Co3Ru2Cu2 [No. 12], at the lattice parameters of Co3Ni2Cu2 by r2SCAN → DOS within ~0.2 eV of EF 0.876 states/eV per atom, spin polarization near EF -18.14 %, highest spin moment of any atom 1.813 μ_B